A Sn atom occupying an As lattice site in tetragonal La2PdZnAs2O2 (P-4m2) (substituted fraction x = 1/8) was studied in hybrid DFT (HSE06), where its near-Fermi-level density of states (DOS, window half-width ≈ 0.4 eV) equals 0.203 states/eV per atom. Ta substituting for Pt in VPt3 (Pm-3m) (1 in 24) was studied in MS1, where its near-Fermi-level density of states (DOS, window half-width ≈ 0.4 eV) equals 0.822 states/eV per atom, its spin polarization ratio near the Fermi energy equals 48.37 %, its total spin magnetic moment of the cell equals 13.88 Bohr magnetons and its maximum spin magnetic moment on a single atom equals 1.707 Bohr magnetons. Within DFT (r2SCAN), a neutral Sb-on-Si antisite in tetragonal Ni9SiSb2 (P4/mmm) (48-atom supercell) is found to have a near-Fermi-level density of states (DOS, window half-width ≈ 0.4 eV) of 0.681 states/eV per atom. Within HSE03, a neutral Pd vacancy (site 1 of 4) in Pd9Al2Bi (P4/mmm) (48-atom cell) is found to have a near-Fermi-level density of states (DOS, window half-width ≈ 0.4 eV) of 0.446 states/eV per atom. Within DFT-PBEsol, orthorhombic Si4C3Ge (Pmn2_1) is found to have a near-Fermi-level density of states (DOS, window half-width ≈ 0.4 eV) of 0.133 states/eV per atom. monoclinic Hf4Zn2In5 (P2/m) was studied in DFT (r2SCAN), where its near-Fermi-level density of states (DOS, window half-width ≈ 0.4 eV) equals 0.358 states/eV per atom, its Hill-averaged shear modulus GH equals 60.04 GPa, its Hill-averaged Young's modulus equals 150.6 GPa, its Poisson's ratio (Voigt–Reuss–Hill average) equals 0.254, its longitudinal sound speed in the polycrystalline material equals 4.161 km/s and its S-wave velocity of the polycrystalline material equals 2.389 km/s. Within SOGGA, neutral interstitial O in monoclinic Mg3Hf2TaN6 (C2/m) (36-atom supercell) is found to have a near-Fermi-level density of states (DOS, window half-width ≈ 0.4 eV) of 0.091 states/eV per atom. A neutral Sc vacancy (site 1 of 2) in MgSc4In3 (Pmma) (32-atom cell) was studied in hybrid DFT (HSE06), where its near-Fermi-level density of states (DOS, window half-width ≈ 0.4 eV) equals 0.547 states/eV per atom. Ti2NbMo5 (I4/mmm) was studied in DFT (r2SCAN), where its near-Fermi-level density of states (DOS, window half-width ≈ 0.4 eV) equals 1.019 states/eV per atom and its Ti3Mo5–Nb3Mo5 mixing energy (Im-3m endmembers as reference) equals -4.685 meV per atom. Within OFR2, a neutral missing Mg atom (next to 8 Mg) in tetragonal Mg5Sc3 (I4/mmm) (32-atom supercell) is found to have a near-Fermi-level density of states (DOS, window half-width ≈ 0.4 eV) of 0.919 states/eV per atom. Pt substituting for Au in SrAu2Ga (P63/mmc) (1 in 16) was studied in mBEEF, where its near-Fermi-level density of states (DOS, window half-width ≈ 0.4 eV) equals 0.421 states/eV per atom. Within DFT (r2SCAN), orthorhombic La5Rh2Ge (Fmmm) is found to have a near-Fermi-level density of states (DOS, window half-width ≈ 0.4 eV) of 0.849 states/eV per atom. Within r²SCAN+SOC, trigonal W2Mo3AlN6 (P3m1) is found to have a near-Fermi-level density of states (DOS, window half-width ≈ 0.4 eV) of 0.554 states/eV per atom. A Pt atom occupying a Fe lattice site (site 4 of 4) in tetragonal Fe7Co5Ni2 (P4/mmm) (x_Pt = 7.14%) was studied in DFT (r2SCAN), where its near-Fermi-level density of states (DOS, window half-width ≈ 0.4 eV) equals 0.571 states/eV per atom, its spin polarization ratio near the Fermi energy equals -53.54 %, its total spin magnetic moment of the cell equals 60.92 Bohr magnetons and its maximum spin magnetic moment on a single atom equals 3.359 Bohr magnetons. In the lab, YFeCo3B (P6/mmm) shows an ordered moment of 1.9 μB (for Fe, 300 K, 2c site, neutron diffraction). YFeCo3B (P6/mmm) was studied in r²SCAN+rVV10, where its near-Fermi-level density of states (DOS, window half-width ≈ 0.4 eV) equals 0.690 states/eV per atom, its spin polarization ratio near the Fermi energy equals -47.33 % and its maximum spin magnetic moment on a single atom equals 2.930 Bohr magnetons. Within DFT-PBEsol, a neutral missing Ru atom (next to 2 Cu, 6 Ru and 6 Ta) in orthorhombic Ta3Ru4Cu (Pmmm) (32-atom supercell) is found to have a near-Fermi-level density of states (DOS, window half-width ≈ 0.4 eV) of 0.505 states/eV per atom.